{"compound": "Mg(VO)2(PO4)2·4H2O", "space_group": "I4/m", "method": "HSE", "size of the largest magnetic moment inside any vanadium atomic sphere [μ_B]": 0.71}
{"compound": "CaPt3Sn2", "space_group": "P6/mmm", "method": "r²SCAN", "width of the hyperbolic frequency range [eV]": 0.00, "mean imaginary part of the interband dielectric function from 800 to 2500 nm": 24}
{"compound": "K3Tm2SbTe6", "space_group": "C2/m", "method": "HSE", "remark": "4f levels left out", "calculated minimum direct band gap [eV]": 2.62, "calculated E_g (with SOC) [eV]": 2.34, "calculated smallest direct gap including spin–orbit coupling (SOC) [eV]": 2.39}
{"compound": "KLaVS4", "space_group": "P-1", "method": "r²SCAN+rVV10", "hole mass m_h at 20 degrees from [110] [m_0]": 3.0, "hole mass m_h at 21 degrees from [1−10] [m_0]": 3.6, "effective mass of holes at 3° to the ab-plane normal [m_0]": 15}
{"compound": "Y3FeIn2Al3", "space_group": "P-62m", "method": "r²SCAN", "logarithmic volume derivative of the magnetic moment": 0.97, "bulk modulus (K) [GPa]": 78.0}
{"compound": "ScTaMn4", "space_group": "R3m", "method": "r²SCAN", "average Bader volume of Sc [Å3]": 10.5, "average Bader volume of Ta [Å3]": 19.0, "average Bader volume of Mn [Å3]": 14.9}
{"compound": "Sr11P10", "space_group": "Immm", "method": "r²SCAN+rVV10", "P 3p orbital occupancy per atom": 4.5, "mean energy of the filled phosphorus 3p states measured from the valence band edge [eV]": -2.24}
{"compound": "ErNi3Al9", "space_group": "R32", "method": "r²SCAN", "product of resistivity and electron mean free path along the least favourable axis [×10⁻¹⁶ Ω m²]": 34.3}
{"compound": "W2O3(PO4)2", "space_group": "Pnma", "method": "r²SCAN shifted to the HSE06 gap", "refractive index in the long-wavelength limit": 1.91, "high-frequency relative permittivity": 3.65, "optical constant n at 589 nm": 1.96, "Δn(λ → ∞)": 0.059, "birefringence at a wavelength of 589 nm": 0.060, "V_d": 24}
{"compound": "CaMg30CoO32", "space_group": "P4/mmm", "method": "r²SCAN+U", "conduction-band effective mass along c [m_0]": 22}
{"compound": "Ca2NiAsN", "space_group": "P4/mmm", "method": "r²SCAN", "mean atoms-in-molecules (AIM) charge on Ca [e]": 1.43, "mean atoms-in-molecules (AIM) charge on Ni [e]": 0.22, "mean atoms-in-molecules (AIM) charge on As [e]": -1.58, "mean atoms-in-molecules (AIM) charge on N [e]": -1.49}
{"compound": "Sr2CaMoO6", "space_group": "Pmmn", "method": "r²SCAN", "DOS effective mass m_d* of the conduction band [m_0]": 2.4, "electron effective density of states (Nc) at 300 K [cm^-3]": 9.6e+19, "splitting between the lowest and second-lowest conduction bands [eV]": 0.00, "m_h [m_0]": 1.8, "m*_DOS,h [m_0]": 3.0, "valence-band effective DOS at 300 K [cm^-3]": 1.3e+20}
{"compound": "Tl3Ce3US8", "space_group": "R-3m", "method": "r²SCAN+rVV10", "Tl 6s orbital occupancy per atom": 1.9, "mean energy of the filled thallium 6s states measured from the valence band edge [eV]": -5.17, "Tl 6p orbital occupancy per atom": 0.9, "Ce 5d orbital occupancy per atom": 1.7, "Ce 4f orbital occupancy per atom": 1.2, "mean energy of the filled cerium 4f states measured from the valence band edge [eV]": -0.31}
{"compound": "manganese(II) metavanadate", "space_group": "C2/m", "method": "r²SCAN+U shifted to the HSE06 gap", "n (E ∥ b, λ = 589 nm)": 2.28, "589 nm refractive index for polarization 26° off the c-axis": 2.31, "refractive index for 589 nm light polarised at an angle of 37° to the a-axis": 2.60}
{"compound": "SrPbTi2O6", "space_group": "Amm2", "method": "r²SCAN", "mean atomic volume [Å³/atom]": 12.4}
{"compound": "Hf2MnPd", "space_group": "P4/mmm", "method": "r²SCAN", "ε_1 at 633 nm": 5.6, "imaginary part of the dielectric function at 633 nm": 21}
{"compound": "Zn2Mn3O8", "space_group": "Pmn21", "method": "r²SCAN+U", "G-modulus [GPa]": 64.5, "elastic modulus (E) [GPa]": 171, "Poisson's ratio": 0.33, "theoretical density [g/cm³]": 5.33, "bulk modulus (K) [GPa]": 159, "universal elastic anisotropy index": 1.7, "experiment": "Zn2Mn3O8 (ordered spinel): density = 5.06 g/cm³ (X-ray density)"}
{"compound": "Sr2CdReO6", "space_group": "C2/m", "method": "r²SCAN", "energy separation to the next valence band of the same spin [eV]": 2.42}
{"compound": "Nb14ZnSn", "space_group": "P4/mmm", "method": "r²SCAN", "mean atomic volume [Å³/atom]": 18.1}
{"compound": "CeTa3O9", "space_group": "C2/m", "method": "r²SCAN+U", "magnitude of the spin contribution to the cerium magnetic moment in the presence of SOC [μ_B]": 0.93}
{"compound": "Bi2Sb2Te3", "space_group": "R-3m", "method": "r²SCAN+rVV10", "Bi 6s orbital occupancy per atom": 1.9, "centroid of the occupied Bi 6s PDOS (E_F = 0) [eV]": -10.75, "Bi 6p orbital occupancy per atom": 3.1, "centroid of the occupied Bi 6p PDOS (E_F = 0) [eV]": -2.52, "Sb 5s orbital occupancy per atom": 1.9, "centroid of the occupied Sb 5s PDOS (E_F = 0) [eV]": -9.42}
{"compound": "Fe(SeO4)F", "space_group": "P-1", "method": "r²SCAN+U", "DOS effective mass m_d* of the conduction band [m_0]": 14, "electron effective density of states (Nc) at 300 K [cm^-3]": 1.3e+21, "energy offset of the next same-spin conduction band [eV]": 0.00, "m_h [m_0]": 4.4, "m*_DOS,h [m_0]": 4.0, "valence-band effective DOS at 300 K [cm^-3]": 2e+20}
{"compound": "CsTbSe4", "space_group": "P4/nbm", "method": "r²SCAN+rVV10", "mean atomic volume [Å³/atom]": 29.2}
{"compound": "TlPbAcBr6", "space_group": "P42nm", "method": "r²SCAN+rVV10", "heat of formation [eV/atom]": -1.52}